1. MgZnS2 (space group #122), (110) facet, t_film = 7.8 Å: r²SCAN+D4 electron affinity 3.00 eV
2. VMn2Co (space group #225): DFT-PBEsol (remark: doubtful) elastic Debye temperature 514.5 K
3. In3N2As (space group #8), neutral vacancy on the N sublattice (site 4 of 4), pure-element reservoirs, 36-atom supercell: DFT-PBEsol defect formation energy 1.03 eV
4. TaMnPt2 (space group #139), (100) facet, t_film = 5.8 Å: DFT (LDA) (remark: doubtful: it includes the strain energy of another functional's geometry) surface energy 2.93 J/m²
5. Ca6ZrSe8 (space group Fm-3m), neutral Se vacancy (6-fold site), 30-atom cell: DFT (LDA) net spin moment of the cell 0.000 μB, largest spin moment on one atom 0.000 μB
6. MnPd14Ga (space group #123), neutral vacancy on the Pd sublattice (site 5 of 5), supercell size: 32 atoms: hybrid DFT (HSE06) density of states within about 0.4 eV of the Fermi level 0.514 states/eV per atom, spin polarisation near the Fermi level -41.68 %, largest spin moment on one atom 4.459 μB
7. Hf3NbAl2C2 (space group #156), neutral native C interstitial, supercell size: 32 atoms: DFT (r2SCAN) density of states within about 0.4 eV of the Fermi level 0.346 states/eV per atom
8. K2Li2RhO4 (space group #12): optB86b-vdW (remark: doubtful: the k-points may have missed a band edge, or a crossing of bands) computed gap between filled and empty levels 0.027 eV